Calculations on a (11-20) slab of AlCu2InO4 [P-3m1] (6.2 Å thick film) with r2SCAN meta-GGA yield an E_vac − E_VBM of 4.65 eV.
With r2SCAN meta-GGA, we obtain for P substituting for S (next to 1 Nb and 2 W) in a sheet of NbWS4 (12.5% P) a DOS near EF (about ±0.4 eV) of 0.472 states/eV per atom.
With GLLB-SC, we obtain for SnGeSb4Te8 [C2/m] an electron effective mass of 0.12 m0.
With DFT (PBEsol), we obtain for a (110) slab of NbPt2Al3 [Pmc21] (11.2 Å thick film) a work function φ of 4.56 eV.
Calculations on Mg3S2Te [P31m] with DFT (PBE) (remark: doubtful) yield a mh* (harmonic average over directions) of 1.016 m0.
With DFT (PBEsol), we obtain for Mn substituting for Ni (next to 1 Bi, 2 In, 6 Ni and 2 Sb) in Ni6In2BiSb [Pmm2] (16.7% Mn) a DOS near EF (about ±0.4 eV) of 0.718 states/eV per atom, a spin polarization near the Fermi level of -15.23 %, a total magnetic moment per cell of 3.052 μ_B and a maximum spin magnetic moment on a single atom of 2.346 μ_B.
Measurements on HfO2 (phase not stated) find an electron affinity of 2.7 eV. With HSE06@PBE, we obtain for a (001) slab of rutile hafnium dioxide (4.8 Å thick film) an electron affinity χ of 1.85 eV.
Calculations on a (110) slab of Heusler MnRh2Sn (8.8 Å thick film) with r2SCAN meta-GGA (remark: doubtful: it includes the strain energy of another functional's geometry) yield a surface formation energy of 1.55 J/m².
Calculations on VCrP2Se8 [C2] with HSE06 hybrid DFT yield a net magnetization of 0.42 μ_B/atom.
With PW91, we obtain for a (11-20) slab of Al2PAs [R3m] (9.9 Å thick film) (remark: doubtful: it includes the strain energy of another functional's geometry) a surface formation energy of 0.84 J/m².
With DFT (PBEsol), we obtain for the neutral gold vacancy (V_{Au}) in PdAu [R-3m] (biaxially strained by -0.5% in the (0001) plane ({111} in cubic notation), cell of 32 atoms) (remark: doubtful) a DOS near EF (about ±0.4 eV) of 0.711 states/eV per atom.
Calculations on a (100) slab of B11 TiAg [P4/nmm] (10.2 Å thick film) with SevenNet-0 (machine-learned potential) yield a surface formation energy of 1.42 J/m².
With r2SCAN meta-GGA, we obtain for a (010) slab of InGa2As3 [Imm2] (18.7 Å thick film) an E_vac − E_VBM of 5.11 eV.
With r2SCAN meta-GGA, we obtain for a (110) slab of α-wolfram (11.2 Å thick film) a DOS near EF (about ±0.2 eV) of 0.627 states/eV per atom.
Calculations on a nanosheet of TaNbS2Se2 [C2/m] (1 layer thick) with DFT-LDA yield a work function φ of 5.25 eV.
With DFT (PBEsol), we obtain for a (100) slab of PdNiSi2 [Pmn21] (8.5 Å thick film) a surface formation energy of 1.81 J/m².
Calculations on a platinum atom occupying a nickel lattice site (Pt_{Ni}) (site 2 of 2) in CoNi3Si8 [Pmmm] (on 1 of 6 sublattice sites) with DFT (PBEsol) yield a lattice parameter a of 3.817 Å, a unit cell dimension b of 5.424 Å, a c lattice constant of 7.637 Å, an average nearest-neighbor distance at the 8-coordinate dopant site of 2.456 Å and a volumetric strain based on volume per atom of 2.988 %.
Calculations on NaCuO2 [C2/m] with HSEsol yield a theoretical largest energy gap near the Fermi level of 2.399 eV and a theoretical electronic gap between occupied and empty levels of 2.399 eV.
With DFT (PBEsol), we obtain for InGaN2 [Pmc21] a V/N of 13.3 Å^3/atom.
Calculations on a (11-20) slab of beta-potassium bismuth disulfide (6.1 Å thick film) with LAK (remark: doubtful: it includes the strain energy of another functional's geometry) yield a surface formation energy of 0.60 J/m².
With r2SCAN meta-GGA, we obtain for an arsenic atom occupying a selenium lattice site (As_{Se}) (next to 3 Ga) in ScInGa2Se6 [P-3m1] (on 1 of 18 sublattice sites) (remark: doubtful) a c lattice constant of 18.54 Å.
With DFT (PBEsol), we obtain for a (110) slab of TiRu2Al [P4/mmm] (8.5 Å thick film) a work function φ of 4.68 eV.
With DFT (PBEsol), we obtain for a (11-20) slab of hafnium monosilicide [P63/mmc] (7.5 Å thick film) a work function φ of 4.34 eV.
Calculations on a neutral S-on-Ge antisite in SnGeS3Se [C2/m] (24-atom cell, from the pure elements) with PET-OMAD-S+D3(BJ) (machine-learned potential) yield a formation energy E_f of 1.47 eV.